Q: What does HSE06+D3 give for SbS2 in C2/m?
A: The avg. distance from Sb to its 5 NNs is 2.676 Å.

Q: What does DFT (r2SCAN) give for SrSb2O6 in C2/m, no. 12?
A: The avg. distance from Sb to its 5 NNs is 1.991 Å.